First-principles data

| crystal | space group | system | functional | remark | result |
|---|---|---|---|---|---|
| orthorhombic ordered NbMo0.5W0.5 | Ama2 | - | PET-OMat-S (machine-learned potential) | - | average volume per atom 17.4 Å³/atom |
| Si4GeSn3 | Pmm2 | at 0.5 GPa | LDA | - | theoretical VBM–CBM gap 0.00 eV |
| rhombohedral HgGa4P4Se | R3m | ε_biax = +0.75% in the (0001) plane | HSE06 | - | lowest q = 0 optical phonon frequency ν_opt (minus sign if imaginary) 28.22 cm⁻¹ |
| hexagonal Hf3PtAl3Si2 | P-62m | - | SCAN+rVV10 | - | theoretical VBM–CBM gap 0.00 eV |
| MgHg2ZnSe4 | R3m | +2.4% uniaxial strain along [0001] | PBEsol | - | energy relative to the unstrained structure 2.998 meV/atom; stress along the uniaxial loading direction (positive for tension) 1.545 GPa |
| monoclinic ordered Cd0.25Hg0.75O | Pm | ε_biax = +1% in the (010) plane | r2SCAN+D3(BJ) | - | theoretical VBM–CBM gap 0.65 eV |
| hexagonal AgSn2 | P63/mmc | - | PBEsol | - | crystallographic density Dx 8.272 g/cm^3; average nearest-neighbor distance 2.987 angstrom; cell parameter a 3.264 angstrom; unit cell dimension c 15.03 angstrom; average Sn-site bond length (12 nearest neighbors) 3.239 angstrom |
| tetragonal NaLi2BrI2 | I4/mmm | - | r2SCAN | - | average volume per atom 27.1 Å³/atom |
| stannite Ag2ZnGeS4 | - | - | r2SCAN | - | hole effective mass (harmonic mean over directions) 0.399 mₑ; maximum phonon frequency at Γ (simulation cell) 374.6 cm⁻¹ |
| tetragonal Ba2CuAuO4 | P4/mmm | ε_biax = -1% in the (100) plane | SevenNet-0 (machine-learned potential) | without LO-TO splitting | highest optical phonon frequency at Γ 544 cm⁻¹ |
| L1₂-ordered Pt3Ag | - | uniaxial strain ε = -1.6% along [001] | rVV10 | - | mean Fermi velocity ⟨vF⟩ 3.951 10⁵ m/s; energy relative to the unstrained structure 1.278 meV/atom; stress along the uniaxial loading direction (positive for tension) -1.445 GPa |
| orthorhombic CaScZn4 | Pmmm | ε_biax = +1% in the (001) plane | r2SCAN | - | average volume per atom 19.1 Å³/atom |